{"formula": "Zr7P4", "sg": "No. 12", "xc": "rev-vdW-DF2", "nearest P–Zr separation [Å]": 2.582, "nearest-neighbor Zr-Zr distance [Å]": 3.020}